## Ca1 Ni1 S2 [Cmcm]
LDA results
DOS near E<sub>F</sub> (about ±0.2 eV): 0.472 states/eV per atom

## ordered GaP<sub>0.2</sub>As<sub>0.8</sub> [R3m]
HSE06 results
calculated electronic band gap: 1.51 eV
experiment: GaP0.2As0.8 (alloy, F-43m): band gap = 1.67 eV (polycrystal, 1e+17 carriers per cm³, 300 K, direct, electroreflectance)